First-principles data

Crystal; Symmetry; System; Theory; Distance between the Hf-N neighbours that the load stretches most (at 0% tensile strain) [Å]; Distance between the Hf-N neighbours that the load stretches most (at 1% tensile strain) [Å]; Distance between the Hf-N neighbours that the load stretches most (at 2.5% tensile strain) [Å]; Distance between the Hf-N neighbours that the load stretches most (at 5% tensile strain) [Å]; Distance between the Hf-N neighbours that the load stretches most (at 7.5% tensile strain) [Å]; Distance between the Hf-N neighbours that the load stretches most (at 10% tensile strain) [Å]
HfN; Fm-3m; in tension along [110], other stresses relaxed; r²SCAN; 2.261; 2.268; 2.278; 2.296; 2.318; 2.340